DFT results

Within r²SCAN, Y4Ru3Zn (space group P4/mmm) is found to have a volume per atom of 20.2 Å3/atom.

Within r²SCAN, Ba2Zn3Al4Ge (space group No. 115) is found to have a zz component of the Ba electric-field-gradient tensor in its principal axis system of -4.24 ×10²¹ V/m², an EFG asymmetry parameter η at the Ba site of 0.44, a Ba quadrupolar coupling constant CQ (absolute value) of 24.2 MHz, a highest Ba NQR frequency of 12.5 MHz, a zz component of the Ge electric-field-gradient tensor in its principal axis system of -8.23 ×10²¹ V/m² and an EFG asymmetry parameter η at the Ge site of 0.00.

Within r2SCAN+rVV10 shifted to the HSE06 gap, C13H18ClNO (space group No. 2) is found to have a n (λ = 589 nm, E at 49° to a) of 1.66, an index of refraction at 14° to the b-axis for a wavelength of 589 nm of 1.72 and a 589 nm refractive index for polarization 39° off the c-axis of 1.82.

Within r²SCAN, Sr2AuZn4Si3 (space group P-4m2) is found to have an ε2^inter(0.5 eV) of 28, an ε2^inter(0.75 eV) of 16, an ε2^inter(1 eV) of 21, an ε2^inter(1.25 eV) of 14, an ε2^inter(1.5 eV) of 12 and an ε2^inter(2 eV) of 15.

Mg2Rh5SnP2 (space group No. 127) was studied in r²SCAN, where its calculated SOC-corrected band gap equals 0.00 eV.

Within r²SCAN, SrLaZn2 (space group No. 123) is found to have a volume per atom of 27.7 Å3/atom.

Within r²SCAN, La2MgZnSe5 (space group No. 36) is found to have a lanthanum 5d occupation number per atom of 1.8, a lanthanum 4f occupation number per atom of 0.2, a centre of gravity of the occupied La 4f states with respect to the top of the valence band of -1.58 eV, a zinc 3d occupation number per atom of 10, a centre of gravity of the occupied Zn 3d states with respect to the top of the valence band of -6.57 eV and a selenium 4p occupation number per atom of 4.9.

Within r2SCAN+U, PbFeO(BO3) (space group No. 62) is found to have a CBM effective mass of 15.00 mₑ.